Computed values

SnGe2Te3 (space group P-3m1), -1% biaxial strain parallel to (0001) by PBE (remark: doubtful: the gap is so narrow that the bands may be crossed or inverted) => theoretical Eg^dir 0.258 eV
HgZn3S4 (space group P-4m2) by PBE+D3(BJ) (remark: without LO-TO splitting) => highest optical phonon frequency at Γ 325 cm^-1